First-principles data

DFT (r2SCAN) predicts that RbLi4AlO4 (C2221) has a density of 2.96 g/cm³, a signed distance to the hull of all other phases (positive above) of 55 meV/atom and an E_coh of 4.45 eV per atom.
DFT (r2SCAN) gives SrCaCu2 (Amm2) a density of 4.07 g/cm³, a signed distance to the hull of all other phases (positive above) of 32 meV/atom, an E_coh of 2.98 eV per atom and an electronic density of states at the Fermi level N(EF) of 0.56 per eV per atom.
DFT (r2SCAN) gives Lu3Rb2S4Sb (R-3m) a density of 5.88 g/cm³, a signed distance to the hull of all other phases (positive above) of 25 meV/atom and an E_coh of 4.79 eV per atom.
DFT (r2SCAN) gives C2Ta2W5 (I4/mmm) a density of 17.30 g/cm³, a signed distance to the hull of all other phases (positive above) of 57 meV/atom, an E_coh of 8.13 eV per atom and an electronic density of states at the Fermi level N(EF) of 0.52 per eV per atom.
DFT (r2SCAN) gives Al4CoY (Pmma) a density of 4.20 g/cm³, a signed distance to the hull of all other phases (positive above) of 5 meV/atom, an E_coh of 4.38 eV per atom and an electronic density of states at the Fermi level N(EF) of 0.29 per eV per atom.
r²SCAN+U+rVV10 predicts that Br3CrTeV (Ima2) has a density of 4.95 g/cm³ and a signed distance to the hull of all other phases (positive above) of 55 meV/atom.
r²SCAN+U gives Fe3W3O8 (C2) a density of 8.68 g/cm³ and a signed distance to the hull of all other phases (positive above) of 168 meV/atom.
r²SCAN+rVV10 predicts that CsPaS3 (Pm-3m) has a density of 5.23 g/cm³, a signed distance to the hull of all other phases (positive above) of -66 meV/atom and an E_coh of 5.22 eV per atom.
r²SCAN+rVV10 predicts that InSrTe3Tl3 (Fmm2) has a density of 7.56 g/cm³, a signed distance to the hull of all other phases (positive above) of 21 meV/atom and an E_coh of 3.13 eV per atom.
DFT (r2SCAN) gives Bi2Ni3O12Sr2 (P312) a density of 5.91 g/cm³, a signed distance to the hull of all other phases (positive above) of 68 meV/atom and an E_coh of 4.41 eV per atom.
DFT (r2SCAN) predicts that AgF3 (C2/c) (spin-unpolarized) has a density of 4.72 g/cm³ and an E_coh of 2.52 eV per atom.
r²SCAN+U gives Sr2NiTaO6 (I4/m) a density of 7.01 g/cm³, a signed distance to the hull of all other phases (positive above) of 31 meV/atom and an electronic density of states at the Fermi level N(EF) of 0.13 per eV per atom.
DFT (r2SCAN) gives NaAsTe2 (C2/c) a density of 4.63 g/cm³, a signed distance to the hull of all other phases (positive above) of 19 meV/atom and an E_coh of 2.56 eV per atom.
DFT (r2SCAN) gives As2Ta3Te2 (R3m) a density of 10.28 g/cm³, a signed distance to the hull of all other phases (positive above) of 33 meV/atom, an E_coh of 5.39 eV per atom and an electronic density of states at the Fermi level N(EF) of 0.42 per eV per atom.
DFT-PBE predicts that AlTeTh (I4/mmm) has a density of 7.67 g/cm³, a signed distance to the hull of all other phases (positive above) of 138 meV/atom, an E_coh of 4.76 eV per atom and an electronic density of states at the Fermi level N(EF) of 0.62 per eV per atom.
DFT (r2SCAN) predicts that AuCs2F6K (P4/m) has a density of 5.01 g/cm³, a signed distance to the hull of all other phases (positive above) of 11 meV/atom and an E_coh of 3.42 eV per atom.
r²SCAN+U predicts that Fe2O3 (Ibca) has a density of 5.07 g/cm³. Experiment gives Fe2O3 (hematite, R-3c) a density of 5100 kg/m³.
r²SCAN+U predicts that KFeSiO4 (P63) has a density of 2.89 g/cm³ and a signed distance to the hull of all other phases (positive above) of -14 meV/atom.
DFT (r2SCAN) predicts that O8RbS2Tl (R32) has a density of 4.45 g/cm³, a signed distance to the hull of all other phases (positive above) of 13 meV/atom and an E_coh of 4.12 eV per atom.
DFT-PBE gives KO (Immm) a density of 2.30 g/cm³, a signed distance to the hull of all other phases (positive above) of -77 meV/atom and an E_coh of 3.05 eV per atom. Measurements on KO (Cmce) find a density of 2.4 g/cm³.
DFT (r2SCAN) gives Sr2TaMoO6 (I4/m) a density of 6.99 g/cm³, a signed distance to the hull of all other phases (positive above) of 9 meV/atom and an E_coh of 6.40 eV per atom.
r²SCAN+D3 predicts that Se (P-3m1) has a density of 5.50 g/cm³ and a signed distance to the hull of all other phases (positive above) of 202 meV/atom. Measurements on Se (hexagonal chains, P3121) find a density of 4.81 g/cm³ (298 K).
DFT-PBE gives Cs2Se (P4_2/mnm) a density of 3.07 g/cm³ and an E_coh of 2.35 eV per atom. As measured, Cs2Se (phase not stated) has a density of 4.39 g/cm³ (pycnometric) and a cohesive energy of 2.85 eV per atom (heats of formation).
r²SCAN+rVV10 gives AsRuSc (P-62m) a density of 7.64 g/cm³, a signed distance to the hull of all other phases (positive above) of -4 meV/atom, an E_coh of 5.73 eV per atom and an electronic density of states at the Fermi level N(EF) of 0.31 per eV per atom.
DFT-PBE gives CrF6Mo (Fm-3m) a density of 3.49 g/cm³ and an E_coh of 4.60 eV per atom.
DFT (r2SCAN) predicts that AlO2Rb (P2/m) has a density of 3.69 g/cm³ and a signed distance to the hull of all other phases (positive above) of 61 meV/atom.
DFT (r2SCAN) predicts that NpNiB4 (I4/mmm) has a density of 9.25 g/cm³, a signed distance to the hull of all other phases (positive above) of -26 meV/atom, an E_coh of 6.19 eV per atom and an electronic density of states at the Fermi level N(EF) of 0.45 per eV per atom.
DFT (r2SCAN) gives ThNi (Pnma) a density of 11.33 g/cm³, an E_coh of 5.69 eV per atom and an electronic density of states at the Fermi level N(EF) of 0.784 per eV per atom.
DFT (r2SCAN) predicts that O9P3Sc (R32) has a density of 2.00 g/cm³, a signed distance to the hull of all other phases (positive above) of 9 meV/atom and an E_coh of 5.73 eV per atom. Experimentally, O9P3Sc (I-43d) has a density of 2.53 g/cm³ (calculated from X-ray cell).
r²SCAN+D4 gives Bi2O2S (R-3) a density of 8.14 g/cm³ and a signed distance to the hull of all other phases (positive above) of 22 meV/atom.
DFT (r2SCAN) gives As2CsFeRu (P4/nmm) a density of 5.99 g/cm³, a signed distance to the hull of all other phases (positive above) of 13 meV/atom, an E_coh of 3.91 eV per atom and an electronic density of states at the Fermi level N(EF) of 0.43 per eV per atom.
DFT (r2SCAN) gives LiO3W (R3c) a density of 7.64 g/cm³, a signed distance to the hull of all other phases (positive above) of 46 meV/atom, an E_coh of 5.89 eV per atom and an electronic density of states at the Fermi level N(EF) of 0.27 per eV per atom.